Calculated properties

rearranged a-Si₃N₄ + F + NH system, one impact of a neutral 35 eV Ar atom, impact along the surface normal, aimed at 0.1 Å from the centre of the broadest gap between the top-lying atoms, b = 0.24 Å relative to H 1.7 Å below the top and b = 0.37 Å relative to N 2.5 Å below the top, slab at 0 K | r2SCAN molecular dynamics (remark: one trajectory, not a mean; a learned potential made the glass) | maximum recoil energy Er,max of F slab atoms 0.23 eV | maximum recoil energy Er,max of H slab atoms 4.65 eV